Computed values

compound & space group & system & theory & remark & result \\
\hline
BaLaNiSbO6 & Cm & at 2 GPa & PBEsol & - & magnetic moment per atom 0.20 μB per atom \\
CdMgO2 & Pmmn & - & revTPSS & doubtful: it includes the strain energy of another functional's geometry & formation energy from the elements -1.86 eV/atom \\
Fe6NO & R-3 & - & LDA & - & magnetic moment per atom 1.97 μB per atom \\
Zn5Au & P2_1/m & - & PBEsol & - & DOS within ~0.4 eV of EF 0.265 states/eV per atom \\
SrGeSb2O8 & C2/m & - & HSE06 & - & computed E_gap 3.44 eV \\
Ga4CuIr3La2 & P-4m2 & +2% (110) biaxial strain, out-of-plane dimension fixed & optB88-vdW & - & DOS within ~0.2 eV of EF 0.729 states/eV per atom \\
Cd4HgTe5 & R3m & - & Stillinger-Weber (force field) & without LO-TO splitting & maximum zone-center phonon frequency (no LO-TO splitting) 203 cm^-1 \\
Ni4CoSi10 & C2/m & -3% uniaxial deformation along [001] & PBEsol & - & DOS within ~0.4 eV of EF 0.237 states/eV per atom; strain-induced change in total energy 10.10 meV per atom; applied uniaxial stress (σ > 0 for tension) -8.251 GPa \\
Cu6Ag6RuCo3 & Pm & +0.5% uniaxial deformation along [100] & PBEsol & - & largest Ag–ligand distance in the first coordination shell 2.815 Å; average lateral strain -0.166 % \\
AlAgSiO4 & I-4 & - & PBEsol & - & static εr 6.5 \\
BiGa2Sr2 & Cmmm & - & MACE-MPA-0 (machine-learned potential) & without LO-TO splitting & maximum zone-center phonon frequency (no LO-TO splitting) 216 cm^-1 \\
MoTi3C4 & I4/mmm & - & PBEsol & - & mean atomic volume 9.9 A^3/atom \\